We ran rev-vdW-DF2 on r2SCAN+rVV10 geometries on the reaction Si-O + CH3OH → Si-OCH3 + H-O of one molecule with one Si-O bond in amorphous HfSiO4 (at one 1.6 Å bond picked for a low transition state, with the attacked Si bonded to 4 O, and the leaving O to 1 Si and 1 Hf at an angle of 151° to the bond) (remark: barely checked against measurements; a learned potential made the glass; probably about 0.2 eV too low, to judge by coupled cluster on molecules; the search is unsure in glasses with a metal; the attacked bond doesn't fully break) and found that its relative TS energy ΔETS (w.r.t. the gas-phase reactant and guest-free glass) is 0.44 eV. We ran HSE06-D3(BJ)//r2SCAN+rVV10 on the reaction N-AlEt2* + NH3 + NH3 → N-AlEt(NH2)* + C2H6 + NH3 (co-reactant's ligand exchange; following N-H* + AlEt3 → N-AlEt2* + C2H6; the grafted Al is bonded to one N and two NH2 of the surface) on β-Si3N4(0001) with 6.0 NH2 and 6.0 NH per nm² (1.50 nm² cell) (remark: r2SCAN+rVV10 missed its lab check on barriers) and found that its ETS relative to the separated reactants is 0.12 eV and its reverse barrier from the adsorbed products is 1.20 eV. We ran rev-vdW-DF2//r2SCAN+rVV10 on the etch step (*NH)2(*O)Si(OH) + HCl(g) → (*NH)2(*O)SiCl + H2O(g) (HCl replacing OH) on amorphous Si2N2O with surface concentrations [NH2] = 1.7 nm⁻², [OH] = 3.4 nm⁻² and [NH] = 3.4 nm⁻² (at the Si atom initially bonded to two O (1.62, 1.66 Å) and two N (1.70, 1.73 Å), 1.62 Å bond cleaved, 1.18 nm² surface cell) (remark: r2SCAN+rVV10 missed its lab check on barriers; its edge-sharing tetrahedra may be unusually reactive; one patch of a glass that a learned potential made; one site of one small amorphous model; the surface is metastable, as it has a lower form) and found that its barrier height relative to the separated reactants is 0.79 eV and its reverse barrier from the adsorbed products is 1.00 eV. When the reaction La-O + H2 → La-H + H-O of one molecule with one La-O bond in amorphous LaAlO3 (at one 2.4 Å bond picked for a low transition state, with the attacked La bonded to 7 O, and the leaving O to 1 Al and 2 La at angles of 102° and 125° to the bond) is calculated with r2SCAN on r2SCAN+rVV10 geometries (remark: barely checked against measurements; a learned potential made the glass; probably about 0.2 eV too low, to judge by coupled cluster on molecules; the search is unsure in glasses with a metal), the relative TS energy ΔETS (w.r.t. the gas-phase reactant and guest-free glass) is 0.51 eV and the barrier height from the molecule's lowest-energy configuration adjacent to the bond is 0.11 eV. We ran HSE06-D3(BJ)//r2SCAN+rVV10 on the ligand transfer F* + AlCl(CH3)2 → CH3* + AlFCl(CH3), which hands CH3 to a top Zr atom (originally bonded to 6 F; already with 2 CH3 in place of as many F) on (100) surface of β-ZrF4 (1.54 nm² surface cell) (remark: r2SCAN+rVV10 missed its lab check on barriers; a higher saddle may lie on the way; a lower path may exist; the barrier may be largely the molecule's release from another site; the saddle may be that of another motion) and found that its TS energy relative to separated reactants is 0.62 eV. When the reaction Si-Si + HCl → Si-Cl + H-Si of one molecule with one Si-Si bond in SiOₓ glass (x = 1.5, simulated as Si44O66) (at a 2.37 Å bond chosen as representative, where the Si under attack is bound to 3 O and 1 Si and the departing Si to 2 O and 2 Si, the latter's back bonds at 99°, 109° and 117° to the bond) is calculated with r2SCAN+rVV10 (remark: barely checked against measurements; the glass is a bond-switching model; other bonds change too; probably about 0.2 eV too low, to judge by coupled cluster on molecules), the relative TS energy ΔETS (w.r.t. the gas-phase reactant and guest-free glass) is 1.87 eV and the barrier height from the molecule's lowest-energy configuration adjacent to the bond is 1.07 eV. We ran r2SCAN on r2SCAN+rVV10 geometries on the reaction Si-O + NH3 → Si-NH2 + H-O of one molecule with one Si-O bond in CaMgSi2O6 in the amorphous state (at one 1.6 Å bond picked as typical, with the attacked Si bonded to 4 O, and the leaving O to 1 Si, 1 Mg and 1 Ca at angles of 118° and 144° to the bond) (remark: barely checked against measurements; a learned potential made the glass; other bonds change too; probably about 0.2 eV too low, to judge by coupled cluster on molecules; the search is unsure in glasses with a metal; leaves out any barrier to the bond's final parting) and found that its relative TS energy ΔETS (w.r.t. the gas-phase reactant and guest-free glass) is 2.30 eV. When the reaction Ta-N + H2S → Ta-SH + H-N of one molecule with one Ta-N bond in Ta3N5 in the amorphous state (reaction at one typical 2.09 Å bond, where the attacked Ta has 5 N ligands and the departing N binds 4 Ta at 97°, 99° and 148° to that bond) is calculated with rev-vdW-DF2 on r2SCAN+rVV10 geometries (remark: barely checked against measurements; a learned potential made the glass; other bonds change too; probably about 0.2 eV too low, to judge by coupled cluster on molecules; the search is unsure in glasses with a metal; the attacked bond doesn't fully break), the relative TS energy ΔETS (w.r.t. the gas-phase reactant and guest-free glass) is 1.78 eV and the barrier height from the molecule's lowest-energy configuration adjacent to the bond is 0.35 eV. We ran rev-vdW-DF2 on r2SCAN+rVV10 geometries on the reaction Si-CH3 + H2S → Si-SH + CH4 of one molecule with one Si-CH3 bond in carbon-doped oxide (SiCOH) with one CH3 for every three Si (amorphous Si30C10O55H30 model) (scission of a representative 1.83 Å bond, with 3 O and 1 C around the attacked silicon and 3 H and 1 Si around the leaving carbon, whose other bonds lie 110°, 111° and 112° from it) (remark: barely checked against measurements; the glass is a bond-switching model; probably about 0.2 eV too low, to judge by coupled cluster on molecules) and found that its relative TS energy ΔETS (w.r.t. the gas-phase reactant and guest-free glass) is 2.35 eV and its barrier height from the molecule's lowest-energy configuration adjacent to the bond is 2.79 eV. When the reaction Ti-O + H2S → Ti-SH + H-O of one molecule with one Ti-O bond in amorphous TiO2 (at one 1.88 Å bond picked for a low transition state, with the attacked Ti bonded to 6 O, and the leaving O to 3 Ti at angles of 94° and 131° to the bond) is calculated with rev-vdW-DF2 on r2SCAN+rVV10 geometries (remark: barely checked against measurements; a learned potential made the glass; other bonds change too; probably about 0.2 eV too low, to judge by coupled cluster on molecules; the search is unsure in glasses with a metal; the attacked bond doesn't fully break; includes a lasting rearrangement of the glass; a higher saddle may lie on the way), the relative TS energy ΔETS (w.r.t. the gas-phase reactant and guest-free glass) is 0.86 eV. When the reaction Ge-S + HBr → Ge-Br + H-S of one molecule with one Ge-S bond in GeS2 in the amorphous state (attack at the Ge of one GeS4 unit, 2.21 Å bond taken as typical, leaving S shared by 2 Ge with a bridging angle of 98°) is calculated with r2SCAN+rVV10 (remark: barely checked against measurements; a learned potential made the glass; probably about 0.2 eV too low, to judge by coupled cluster on molecules; leaves out any barrier to the bond's final parting), the relative TS energy ΔETS (w.r.t. the gas-phase reactant and guest-free glass) is 1.10 eV and the barrier height from the molecule's lowest-energy configuration adjacent to the bond is 0.70 eV. We ran r2SCAN+rVV10 on the reaction O-H* + InMe3 → O-InMe2* + CH4 (first ligand exchange) on monoclinic HfO2(-111), hydroxylated with 2.3 nm⁻² terminal OH, 2.3 nm⁻² bridging OH and 2.3 nm⁻² H2O (1.31 nm² surface cell) (remark: this method missed its lab check on barriers) and found that its transition state energy with respect to the isolated reactants is -0.54 eV and its reverse barrier from the adsorbed products is 1.92 eV. We ran PBE0-D3(BJ) on r2SCAN+rVV10 geometries on the reaction Sn-O + NH3 → Sn-NH2 + H-O of one molecule with one Sn-O bond in SnO2 in the amorphous state (site selected for a low-lying product state, Sn–O distance 2.04 Å, first shell of 6 O for the attacked Sn and 2 Sn for the leaving O, Sn–O–Sn = 141°) (remark: barely checked against measurements; a learned potential made the glass; other bonds change too; probably about 0.2 eV too low, to judge by coupled cluster on molecules; the search is unsure in glasses with a metal) and found that its relative TS energy ΔETS (w.r.t. the gas-phase reactant and guest-free glass) is 0.26 eV and its barrier height from the molecule's lowest-energy configuration adjacent to the bond is 0.18 eV. When the reaction P=O + H2 → P(H)-OH of one molecule with one P=O bond in P2O5-SiO2 glass with an atomic ratio Si:P of 8:1 (model composition Si32P4O74) (representative site with d(P=O) = 1.45 Å, nearest-neighbour O at 1.45, 1.57, 1.58 and 1.58 Å from the attacked P, =O atom bound to 1 P) is calculated with PBE0-D3(BJ) on r2SCAN+rVV10 geometries (remark: barely checked against measurements; the glass is a bond-switching model; probably about 0.2 eV too low, to judge by coupled cluster on molecules), the relative TS energy ΔETS (w.r.t. the gas-phase reactant and guest-free glass) is 2.11 eV and the barrier height from the molecule's lowest-energy configuration adjacent to the bond is 2.24 eV. We ran rev-vdW-DF2 on r2SCAN+rVV10 geometries on the reaction Si-O + H2S → Si-SH + H-O of one molecule with one Si-O bond in OSG (SiCOH) with one methyl group per Si atom (modeled as Si22C22O33H66) (representative scissile bond of 1.63 Å, attacked Si center bearing 3 O and 1 C, departing O 2-fold coordinated by Si with a bond angle of 133°) (remark: barely checked against measurements; the glass is a bond-switching model; probably about 0.2 eV too low, to judge by coupled cluster on molecules) and found that its relative TS energy ΔETS (w.r.t. the gas-phase reactant and guest-free glass) is 1.69 eV and its barrier height from the molecule's lowest-energy configuration adjacent to the bond is 1.68 eV. When the reaction Si-O + H2 → Si-H + H-O of one molecule with one Si-O bond in ZrSiO4 in the amorphous state (average of 3 typical bonds) is calculated with r2SCAN+rVV10 (remark: barely checked against measurements; a learned potential made the glass; probably about 0.2 eV too low, to judge by coupled cluster on molecules; the search is unsure in glasses with a metal; at some sites the attacked bond doesn't fully break), the relative TS energy ΔETS (w.r.t. the gas-phase reactant and guest-free glass) is 2.45 eV.